Computed values

When the (21-30) surface of ZrTiVMn3 (P63mc) (no spin) is calculated with PBEsol, the surface energy per unit area is 2.94 J/m2.
When tetragonal Cu3Ni2Fe3 (No. 123) (double counting: fixed, bands: r2scan, kelvin: 600) is calculated with r2SCAN+DMFT at 600 K with a fixed double counting, the magnetic-ion contribution to the states at the poorer edge of the DMFT gap (0 if there is no gap or a wide band sets it) is 0.00 %.
When triclinic CrGaGeS5 (No. 1) is calculated with r2SCAN+rVV10, the ρ is 3.54 g/cm³, the energy relative to competing phases is 18 meV atom⁻¹ and the E_coh per atom is 4.00 eV atom⁻¹.
When half-Heusler HfPtGe (F-43m) is calculated with r2SCAN, the magnetic moment per atom is 0.00 Bohr magnetons per atom.
When monoclinic Zr4Rb5F21 (No. 4) is calculated with HSE06, the theoretical band gap is 8.25 eV.
We ran r2SCAN+rVV10 on monoclinic AuGeSe3 (No. 6) and found that its ΔHf is -0.17 eV atom⁻¹.
We ran r2SCAN+rVV10 on AlBSF4 (P21/c) and found that its mean atomic volume is 13.6 A^3/atom.
When orthorhombic In2Ca2SrN4 (No. 58) is calculated with r2SCAN, the ρ is 4.97 g/cm³, the energy relative to competing phases is 126 meV atom⁻¹ and the E_coh per atom is 3.92 eV atom⁻¹.